First-principles data

R-type WSe2 homobilayer with AbA BcB stacking, site letters run upward through the stack, cations lowercase and anions uppercase; optB86b-vdW (remark: not checked against measurements); out-of-plane potential difference (top minus bottom, in vacuum): -50.8 mV; interlayer shear mode (SM) frequency for rigid layers: 14.6 1/cm; interlayer breathing mode frequency in the rigid-layer approximation: 25.0 1/cm; energy difference between the two topmost valence bands at K: 58 meV; V_top − V_bottom (mean electrostatic potential at each layer's atoms): -48.7 mV
monolayer MoSSe (Se-Mo-S from bottom to top) on monolayer WSe2 with AbA BcB stacking, stacking sequence read from the bottom up, capital letters denote anions, lattice-matched by strain; rev-vdW-DF2 in Quantum ESPRESSO on VASP's geometries (remark: not checked against measurements; a Janus layer's step is sensitive to this code's pseudopotentials); out-of-plane potential difference (top minus bottom, in vacuum): -752.8 mV